Calculated properties

At the r2SCAN+rVV10 level, Zr(NMe2)4 adsorbed on amorphous SiO2 with 4.1 OH per nm² (molecularly adsorbed at 0.69 per nm²) (remark: one small patch, and a learned potential made the glass; the surface is metastable, as it has a lower form; at best metastable, as a reacted form is lower in r2SCAN+rVV10) shows a distortion energy of the surface on adsorption of 1.92 eV, an adsorbate deformation energy of 0.96 eV, an E_int between the deformed adsorbate and surface of -3.99 eV and a dispersion component of the adsorption energy from the nonlocal correlation functional of -0.81 eV.